## bare m-ZrO$_2$(001) surface, ordered monolayer of the thiol C6H6S (R-SH → RS* + H*, R = phenyl, H* on a surface anion), coverage 2.48 molecules nm⁻², 2 per surface cell
rev-vdW-DF2 results
mean count of surface attachment bonds: 2 per molecule
mean d(S_mol–Zr_surf): 2.81 Å

## pristine (111) facet of Ni, ordered monolayer of the carboxylic acid C13H10O2 (R-COOH → RCOO* + ½ H2, R = biphenyl-4-yl), coverage 4.81 molecules nm⁻², 2 per surface cell
rev-vdW-DF2 results
mean count of surface attachment bonds: 2 per molecule
mean d(O_mol–Ni_surf): 1.94 Å

## pristine (111) facet of Au, ordered monolayer of C6H6O (R-OH → RO* + ½ H2, R = phenyl), coverage 4.58 molecules nm⁻², 2 per surface cell
rev-vdW-DF2 results
remark: without the herringbone reconstruction
mean count of surface attachment bonds: 2 per molecule
mean d(O_mol–Au_surf): 2.34 Å